Calculated properties

| crystal | system | functional | remark | electric quadrupole coupling constant C_Q of the O-17 nucleus [MHz] | quadrupolar asymmetry parameter ηQ |
|---|---|---|---|---|---|
| amorphous In-Ga-O with In:Ga = 3:1 | O atom (neighbours In at 2.17 Å (which has 5 O), In at 2.19 Å (5 O), In at 2.26 Å (4 O), In at 2.32 Å (5 O); 2.41 Å from the defect) at an O vacancy (charge 0; the missing O was bonded to 3 In; nearest metals In at 1.6 Å, In at 1.8 Å, In at 2.3 Å, Ga at 3.6 Å and In at 3.8 Å) | DFT (r2SCAN) | such values missed their lab check; a learned potential made the glass | -3.60 | 0.32 |